DFT results

compound & symmetry & system & theory & defect formation energy [eV] \\
\hline
B2Ir5Mg2Zn & P4/mbm & neutral magnesium vacancy (V_Mg), Mg-rich & r²SCAN & 3.41 \\
Au3CuLa2 & Imm2 & neutral copper vacancy (V_Cu), Cu-rich & r²SCAN & 0.42 \\